Calculated properties

Q: What does r2SCAN give for ordered ZnS₀.₂₅Se₀.₂₅Te₀.₅ in P3m1?
A: The formation enthalpy is -0.7 eV atom⁻¹.

Q: What does TPSS give for Li₂GeTe₃ in Imm2 (remark: doubtful: it includes the strain energy of another functional's geometry)?
A: The formation enthalpy is -0.5 eV atom⁻¹.

Task: estimate the PBEsol result for K2SrZn2S4 in C2/m.
Answer: formation enthalpy -1.3 eV atom⁻¹

Task: estimate the r2SCAN result for Fe3Mo3Ge2 in R32.
Answer: formation enthalpy 0.1 eV atom⁻¹

Task: estimate the r²SCAN+rVV10 result for Mo4ZnGaC2 in P-6m2.
Answer: formation enthalpy -0.1 eV atom⁻¹

Task: estimate the r2SCAN result for Hf3TiCN3 in Pm-3m.
Answer: formation enthalpy -1.8 eV atom⁻¹

Q: What does PET-MAD-S 1.6 (machine-learned potential) give for In₃AlN₃As in Pm?
A: The formation enthalpy is -0.2 eV atom⁻¹.

Task: estimate the PBEsol result for NaGaVO₄ in I4̄.
Answer: formation enthalpy -2.0 eV atom⁻¹

Task: estimate the MACE-MPA-0 (machine-learned potential) result for Pd₃Pt₅B₄ in Cm (remark: doubtful: it relaxed to a cell whose proportions differ from the given one's by over 8%).
Answer: formation enthalpy -0.3 eV atom⁻¹

Task: estimate the PBEsol result for Cs2Al2P2S in C2/m.
Answer: formation enthalpy -0.8 eV atom⁻¹

Q: What does r2SCAN give for BeMg3TeS3 in R3m?
A: The formation enthalpy is -1.3 eV atom⁻¹.

Task: estimate the LDA result for BaSrAuSb in F4̄3m.
Answer: formation enthalpy -0.9 eV atom⁻¹

Task: estimate the r2SCAN result for LiAg2SO4F in P-42m.
Answer: formation enthalpy -1.4 eV atom⁻¹

Q: What does LDA give for SiSe2F5 in C2/m (remark: doubtful: it includes the strain energy of another functional's geometry)?
A: The formation enthalpy is -2.3 eV atom⁻¹.

Q: What does PBEsol give for ZnSnAsSb in R3m?
A: The formation enthalpy is -0.1 eV atom⁻¹.

Q: What does optB88-vdW give for YN in P6₃/mmc?
A: The formation enthalpy is -1.9 eV atom⁻¹.
Experiment gives YN (cubic, Fm-3m) a formation enthalpy of -299.2 kJ/mol, or -1.551 eV/atom (298 K).

Task: estimate the HSE06 result for V₃N₂ in R3̄c.
Answer: formation enthalpy -1.1 eV atom⁻¹

Q: What does MACE-MPA-0 (machine-learned potential) give for Lu4SiGe3S4 in I-42m?
A: The formation enthalpy is -1.3 eV atom⁻¹.

Task: estimate the HSE06 result for Sr₂CdAu in Amm2 (remark: doubtful: it includes the strain energy of another functional's geometry).
Answer: formation enthalpy -0.5 eV atom⁻¹

Q: What does SOGGA give for ordered Ta₀.₅Nb₀.₅As₀.₅P₁.₅ in Cm?
A: The formation enthalpy is -0.7 eV atom⁻¹.

Task: estimate the r²SCAN+rVV10 result for Lu2PbBr2 in R-3m.
Answer: formation enthalpy -1.4 eV atom⁻¹

Q: What does LDA give for Nb₃Pd in Pm3̄n?
A: The formation enthalpy is -0.2 eV atom⁻¹.

Q: What does TM give for ordered Cd₀.₂Zn₀.₈Se₀.₈Te₀.₂ in Imm2 (remark: doubtful: it includes the strain energy of another functional's geometry)?
A: The formation enthalpy is -0.5 eV atom⁻¹.

Q: What does LDA give for BaSc₂As₂ in I4/mmm?
A: The formation enthalpy is -1.2 eV atom⁻¹.